According to r²SCAN, an O atom (bonded to 2 In and 2 Ga; 3.21 Å from the defect) at an O vacancy holding two H (charge +2; as one H on metal and a hydroxyl; the missing O was bonded to 2 In, 1 Ga and 1 Zn; nearest metals Ga at 2.0 Å, In at 2.2 Å, Zn at 2.5 Å, In at 2.5 Å and Zn at 3.2 Å) in amorphous-phase InGaZnO<sub>4</sub> (remark: such values missed their lab check; a learned potential made the glass) has a ¹⁷O QCC (C_Q) of 3.83 MHz and an asymmetry parameter η of the electric field gradient tensor of 0.48.

At the HSE06 on r2SCAN geometries level, an O atom (bonded to 2 In and 1 Zn; to 2 In, 1 Ga and 1 Zn without the defect; 2.59 Å from the defect) at interstitial H (charge +1; as a hydroxyl; nearest metals Ga at 2.5 Å, In at 2.7 Å, In at 3.0 Å, In at 3.3 Å and Zn at 3.5 Å) in amorphous In-Ga-Zn oxide (In:Ga:Zn = 2:1:1) (remark: such values missed their lab check; a learned potential made the glass) shows a ¹⁷O QCC (C_Q) of 4.16 MHz.